DFT-PBEsol gives ScIn₂YO₆ (#1) a theoretical band gap of 2.50 eV. HSE06+D3 predicts that SnH (#166) (remark: doubtful: it relaxed to a cell whose proportions differ from the given one's by over 8%) has a theoretical band gap of 0.66 eV. r²SCAN+SOC predicts that ordered Zr₀.₇₅Ti₀.₂₅TaSi (#107) has a theoretical band gap of 0.00 eV. HSE12 gives MoHf₂ (#63) (uniaxially strained by +2% along [010], zero transverse strain) a theoretical band gap of 0.00 eV. HSE06+D3(BJ) gives Sn₂ZrS₅Se (#156) a theoretical band gap of 1.29 eV. DFT-PBEsol predicts that Na2LiAs9 (C2/m) has a theoretical band gap of 0.00 eV. r²SCAN+rVV10 predicts that Mo₃S₄Se₂ (#8) (keeping the Hf₃S₄Se₂ lattice) has a theoretical band gap of 0.00 eV. DFT-HSE06 predicts that Ni₂TiP₂ (#139) (keeping the ScNi₂P₂ lattice) has a theoretical band gap of 0.00 eV. DFT-HSE06 predicts that Mg₄KP₃ (#166) has a theoretical band gap of 1.93 eV. DFT-r2SCAN predicts that BiAlCd₂O₆ (#146) (keeping the Mg₂AlBiO₆ lattice) has a theoretical band gap of 1.62 eV. HSE06+D3(BJ) gives SbI₃Br₂Cl₆ (#2) a theoretical band gap of 2.18 eV. DFT-HSE06 gives AuLiTe (#216) a theoretical band gap of 0.00 eV.